| crystal | symmetry | system | method | mean outward shift of the defect site's first shell of neighbours [Å] | largest shift of a host atom [Å] |
|---|---|---|---|---|---|
| Al2GaP3 | C222, no. 21 | neutral V_{Al} (site 3 of 3), calculated in a cell of 24 atoms | DFT (PBEsol) | -0.014 | 0.068 |
| PbS | I4/mmm, no. 139 | neutral V_{Pb}, +2.25% biaxial strain in the (001) plane, 32-atom supercell | DFT (PBE) | 0.108 | 0.144 |
| GeNbSi3Ti3 | Pm, no. 6 | neutral Ge_{Si} (site 3 of 3), calculated in a cell of 32 atoms | DFT (PBEsol) | 0.029 | 0.072 |
| ordered Zr0.5Ti0.5S2 | P-3m1, no. 164 | neutral Zr_{Ti}, calculated in a cell of 24 atoms | r²SCAN+D3(BJ) | 0.093 | 0.093 |